Computed values

RPBE gives an isolated Co adatom at the A step of stepped Rh(111) (square microfacet) an energy at the lower step edge relative to the terrace of -0.841 eV.